Calculated properties

Crystal & Space group & Case & Functional & Remark & Volume per atom [Å³/atom] \\
\hline
intermetallic La2AgIn3 & P3m1 & 1.5 GPa & MS1 & doubtful: the cell isn't fully relaxed & 26.7 \\
In2Ga2N3As & Pmm2 & ε_biax = +1.2% in the (010) plane & GFN1-xTB (tight binding) & - & 17.2 \\
ordered Ba0.75Ca0.25Te & Cmmm & ε_biax = +2% in the (001) plane & DFT (LDA) & - & 38.9 \\
tantalum ruthenium silicide (TaRu5Si4) & P4/mmm & 4 GPa & DFT (r2SCAN) & - & 12.8 \\
ordered TaTiGe0.5Si0.5 & P4mm & - & OFR2 & - & 15.7 \\
intermetallic InPd & P6_3/mmc & - & r2SCAN-L & - & 20.8 \\
In7PAs6 & R3m & - & PET-OMat-S (machine-learned potential) & - & 29.2 \\
Zn3Al3SbAs2Se3 & Cm & - & vdW-DF3-opt2 & - & 24.0 \\